Calculated properties

When O-vacancy defect in an a-In-Ga-O film composition of In:Ga = 1:1 (atomic) (sample average, E_F set to the CBM, μ = ½E(O2)) is calculated with DD-PBE0 (remark: a learned potential made the glass; not checked against measurements), the formation energy at the most stable site (charge +2) is 2.73 eV and the formation energy at the most stable site (charge 0) is 2.46 eV.
We ran DD-PBE0 on V_O in a-In-Ga-Zn-O (In:Ga:Zn = 1:3:2) (168-atom cell, configuration 7, Fermi energy at the conduction band edge, ½O2 reference) (remark: a learned potential made the glass; not checked against measurements) and found that its formation energy at the most stable site (charge +2) is 4.31 eV and its formation energy at the most stable site (charge 0) is 2.41 eV.
We ran DD-PBE0 on oxygen vacancy in amorphous InGaZnO4 (cooling rate 270 K/ps) (168-atom cell, configuration 8, Fermi energy at the conduction band edge, ½O2 reference) (remark: a learned potential made the glass; not checked against measurements; corrected for the glass's own relaxation) and found that its formation energy at the most stable site (charge +2) is 3.34 eV.
When amorphous indium zinc oxide (In:Zn = 1:3 in atomic ratio) with interstitial hydrogen (153-atom cell, configuration 5, Fermi energy at the conduction band edge, ½H2 reference) is calculated with DFT-r2SCAN (remark: a learned potential made the glass; not checked against measurements), the formation energy at the most stable site (charge +1) is -1.49 eV, the formation energy at the most stable site (charge -1, counting only the hydride at -1) is 1.30 eV and the formation energy at the most stable site (charge -1, as a hydroxyl beside two trapped electrons) is 0.51 eV.
When H interstitial in 2:3:1 (In:Ga:Zn) amorphous In-Ga-Zn oxide (174-atom cell, configuration 4, Fermi energy at the conduction band edge, ½H2 reference) is calculated with HSE06 (relaxed in HSE06) (remark: a learned potential made the glass; not checked against measurements), the formation energy at the most stable site (charge +1) is -1.02 eV and the formation energy at the most stable site (charge -1, counting only the hydride at -1) is 0.67 eV.
We ran HISS on interstitial H in amorphous In-Ga-Zn oxide (In:Ga:Zn = 4:2:3) (168-atom sample no. 3, Fermi level at the conduction band minimum, against ½H2) (remark: a learned potential made the glass; not checked against measurements) and found that its formation energy at the most stable site (charge +1) is -1.03 eV and its formation energy at the most stable site (charge -1, counting only the hydride at -1) is -0.54 eV.
When interstitial H in amorphous Ga-Zn oxide (Ga:Zn = 1:5) (150-atom sample no. 5, Fermi level at the conduction band minimum, against ½H2) is calculated with DFT-HSE06 (remark: a learned potential made the glass; not checked against measurements; includes a lasting rearrangement of the glass), the formation energy at the most stable site (charge -1, as a hydroxyl beside two trapped electrons) is 0.00 eV.
We ran HSE06 (relaxed in HSE06) on amorphous indium gallium oxide (In:Ga = 3:1 in atomic ratio) with interstitial hydrogen (180-atom cell, configuration 1, Fermi energy at the conduction band edge, ½H2 reference) (remark: a learned potential made the glass; not checked against measurements; includes a lasting rearrangement of the glass) and found that its formation energy at the most stable site (charge -1, as a hydroxyl beside two trapped electrons) is -0.25 eV.
When H interstitial in 2:1:1 (In:Ga:Zn) amorphous In-Ga-Zn oxide (sample average, E_F set to the CBM, μ = ½E(H2)) is calculated with HSE06 (relaxed in HSE06) (remark: a learned potential made the glass; not checked against measurements), the formation energy at the most stable site (charge +1) is -1.20 eV and the formation energy at the most stable site (charge -1, counting only the hydride at -1) is 0.72 eV.
We ran DD-PBE0 on an O vacancy in amorphous In-Ga-Zn oxide (In:Ga:Zn = 1:2:1) (171-atom sample no. 2, Fermi level at the conduction band minimum, against ½O2) (remark: a learned potential made the glass; not checked against measurements) and found that its formation energy at the most stable site (charge 0) is 2.60 eV.
We ran HSE06 (relaxed in HSE06) on O-vacancy defect in an a-Ga-Zn-O film composition of Ga:Zn = 5:1 (atomic) (174-atom cell, configuration 6, Fermi energy at the conduction band edge, ½O2 reference) (remark: a learned potential made the glass; not checked against measurements) and found that its formation energy at the most stable site (charge +2) is 3.54 eV and its formation energy at the most stable site (charge 0) is 2.75 eV.
We ran DFT-HSE06 on H interstitial in 1:1:2 (In:Ga:Zn) amorphous In-Ga-Zn oxide (sample average, E_F set to the CBM, μ = ½E(H2)) (remark: a learned potential made the glass; not checked against measurements) and found that its formation energy at the most stable site (charge +1) is -0.99 eV and its formation energy at the most stable site (charge -1, counting only the hydride at -1) is 0.62 eV.
When H interstitial in 5:1:6 (In:Ga:Zn) amorphous In-Ga-Zn oxide (162-atom cell, configuration 1, Fermi energy at the conduction band edge, ½H2 reference) is calculated with DFT-r2SCAN (remark: a learned potential made the glass; not checked against measurements; the trap may ionise in a larger cell; includes a lasting rearrangement of the glass), the formation energy at the most stable site (charge -1, as a hydroxyl beside two trapped electrons) is 0.58 eV.
We ran DD-PBE0 on H interstitial in 3:2:1 (In:Ga:Zn) amorphous In-Ga-Zn oxide (174-atom cell, configuration 5, Fermi energy at the conduction band edge, ½H2 reference) (remark: a learned potential made the glass; not checked against measurements; includes a lasting rearrangement of the glass) and found that its formation energy at the most stable site (charge -1, as a hydroxyl beside two trapped electrons) is -0.23 eV.
We ran DFT-r2SCAN on O-vacancy defect in an a-In-Zn-O film composition of In:Zn = 2:1 (atomic) (168-atom cell, configuration 7, Fermi energy at the conduction band edge, ½O2 reference) (remark: a learned potential made the glass; not checked against measurements) and found that its formation energy at the most stable site (charge +2) is 1.29 eV and its formation energy at the most stable site (charge 0) is 2.46 eV.
When amorphous indium gallium oxide (In:Ga = 2:1 in atomic ratio) with interstitial hydrogen (180-atom cell, configuration 2, Fermi energy at the conduction band edge, ½H2 reference) is calculated with HSE06 (relaxed in HSE06) (remark: a learned potential made the glass; not checked against measurements), the formation energy at the most stable site (charge +1) is -1.03 eV and the formation energy at the most stable site (charge -1, counting only the hydride at -1) is 1.10 eV.